Simulation summary

At the r2SCAN level, Ba3Hf2ZrO9 (P-3m1) shows an electron Frohlich coupling of 2.24, an electron polaron binding of 158 meV, an electron polaron mass of 0.90 m_e, a hole Frohlich coupling of 3.98, a hole polaron binding of 288 meV and a hole polaron mass of 5.2 m_e.